Computed values

Crystal; Space group; System; Functional; Vacuum work function [eV]
Mg2CoIr5B2; P4/mbm; (100)-oriented surface, terminated by Mg over Ir; r2SCAN; 4.6